First-principles data

crystal & space group & system & lab value & theory & remark & result \\
\hline
Zn$_2$SiS$_4$ & I$\bar{4}$2m, No. 121 & - & - & r²SCAN & - & calculated E$_g$ 3.43 eV \\
Na2CuFeO4 & P2/m & - & - & Meep, on r²SCAN+U with the gap of HSE06 & - & extinction ratio of the wire-grid polariser at a wavelength of 365 nm 13.1 dB; wire grid polarizer transmission (365 nm) 69 % \\
CdInSbTe & R3m & - & - & r²SCAN+rVV10 & - & atomic volume 34.7 Å³ per atom \\
BaSn2Bi & Cm & - & - & r²SCAN & - & calculated E$_g$ 0.00 eV \\
SrLu$_2$O$_4$ & Cmcm, No. 63 & - & - & r²SCAN & - & crystal density 8.45 g/cm3; energy above the convex hull of competing phases 33 meV per atom; cohesive energy 6.72 eV atom⁻¹ \\
TlAlF4 & P4/mmm & - & - & HSE06 & - & calculated smallest direct band-gap energy E$_g$,dir 5.51 eV \\
(10$\bar{1}$4) Bi$_2$Se surface & P$\bar{3}$m1, No. 164 & - & - & r²SCAN+rVV10 & - & surface energy σ 0.38 J m-2 \\
Fe$_5$(PO$_4$)$_4$ & P$\bar{1}$, No. 2 & - & - & r²SCAN & without scattering by spins & phononic thermal conductivity κ$_{ph}$ parallel to the crystallographic a axis at 300 K from the BTE at the r2SCAN level 2.69 W m-1 K-1; lattice thermal conductivity along the b axis at 300 K (BTE, r2SCAN) 2.68 W m-1 K-1; κ$_L$ along c at 300 K (r2SCAN-BTE) 2.25 W m-1 K-1; isotope-pure κ$_{ph}$ at T = 300 K, averaged over directions (BTE, r2SCAN) 2.58 W m-1 K-1; lattice thermal conductivity along the most conductive direction at 300 K (BTE, r2SCAN) 2.95 W m-1 K-1 \\
Mg2GeO4 & Fd-3m & - & Mg2GeO4 (spinel, Fd-3m): optical gap = 5.1 eV (film, spectroscopic ellipsometry) & HSE06 & - & calculated smallest direct band-gap energy E$_g$,dir 5.19 eV \\
(102) Hg$_2$GeSiAs$_4$ surface & I$\bar{4}$, No. 82 & - & - & GGA-PBEsol & - & surface energy σ 0.53 J m-2 \\
(001) Hf$_3$InN surface & Cmcm, No. 63 & - & - & r²SCAN & - & surface energy σ 1.87 J m-2 \\
Zn$_3$MoN$_4$ & Pmn2$_1$, No. 31 & - & - & HSE06 & - & net magnetic moment μ 0.00 μB/atom \\
Cd$_3$O(OH)$_4$ & P$\bar{3}$m1, No. 164 & - & - & r²SCAN+D4 & - & E$_f$ -1.18 eV atom⁻¹ \\
MgNi$_4$O$_8$ & R$\bar{3}$m, No. 166 & temperature: 300, mass of: Mg, mass: 200.0 & - & Boltzmann equation in the hybrid HSE06, with Mg's mass set to 200 & - & average fractional linewidth Γ/ω at T = 300 K from the HSE06 phonon BTE with a fictitious mass for one atomic species 0.80 %; wave-like tunneling fraction of κ$_L$ at 300 K from the HSE06 Boltzmann transport equation with one element's atomic mass altered 2.04 %; four-phonon scattering fraction for heat-carrying phonons at 300 K (BTE, HSE06, one element's mass changed) 5.0 %; Λ$_{50}$% of κ$_L$ accumulation (300 K, BTE, HSE06, one element's mass changed) 35.6 nm \\
Ga$_2$SiS & I$\bar{4}$2d, No. 122 & - & - & strained cells' levels (r²SCAN, without spin-orbit coupling) & - & deformation potential Ξ of the conduction band 2.9 eV \\
chalcopyrite ZnSiP$_2$ & - & temperature: 300 & - & Boltzmann equation in the hybrid HSE06 & - & direction-averaged lattice thermal conductivity κ$_{lat}$ at 300 K from the HSE06 phonon BTE 27.46 W m-1 K-1; lowest directional lattice thermal conductivity at 300 K from the Boltzmann transport equation with HSE06 27.17 W m-1 K-1; ratio of κ$_L$ along the most conductive direction to that along the least conductive at 300 K (Boltzmann transport, HSE06) 1.03; average phonon broadening relative to mode frequency at 300 K from the BTE with the HSE06 hybrid functional 0.62 %; κ$_C$/(κ$_P$ + κ$_C$) at 300 K (phonon BTE, HSE06) 0.57 % \\
KSrN$_4$ & C2/m, No. 12 & - & - & r²SCAN+rVV10, from the Fermi surface & - & average Drude plasma frequency 1.51 eV \\
Sr2CuGaO3S & P4/nmm & - & - & r²SCAN & - & net magnetic moment μ 0.00 μB/atom \\
AlVO$_4$ & P3$_1$21, No. 152 & - & - & r²SCAN & - & E$_f$ -2.83 eV atom⁻¹ \\
Cu$_2$HgSnSe$_2$S$_2$ & C2, No. 5 & - & - & Meep, on r²SCAN & - & extinction ratio of the wire-grid polariser at a wavelength of 365 nm 14.7 dB; wire grid polarizer transmission (365 nm) 75 % \\
(10$\bar{1}$0) Cu$_5$Si surface & P$\bar{6}$2m, No. 189 & - & - & r²SCAN & - & E$_{vac}$ − E$_F$ 4.71 eV \\
(210) HgIn$_2$S$_4$ surface & Fd$\bar{3}$m, No. 227 & - & - & r²SCAN+rVV10 & - & surface energy σ 0.65 J m-2 \\
Ba$_2$Sn$_3$O$_8$ & P6$_3$mc, No. 186 & - & - & r²SCAN & - & net magnetic moment μ 0.00 μB/atom \\
KPrTe$_2$ & R$\bar{3}$m, No. 166 & - & - & HSE06 & 4f levels left out & calculated E$_g$ 1.87 eV \\